Computed values

Formula	Case	Theory	Shortest bond from adsorbate C to surface Pt [Å]	Largest change in C-C bond length on adsorption [Å]	Largest change in C-H bond length on adsorption [Å]
C₂H₄ on unpassivated, bare Pt(111)	molecularly adsorbed at 0.94 per nm²	r2SCAN+rVV10	2.09	0.161	0.007